| compound | system | functional | remark | mean ICOHP per H-Pt bond, added H with 1 Pt neighbors [eV] | mean H-Pt bond order (ICOBI) for added H bonded to 1 Pt |
|---|---|---|---|---|---|
| Pt(111) + 22.5 H/nm² (adsorbed on the bare surface) | 0.80 nm² cell | r²SCAN+rVV10 | a rebuilt layer, which a real surface needn't reach; from a provisional projection; r2SCAN+rVV10's magnetism here may be an artefact | -3.69 | 0.61 |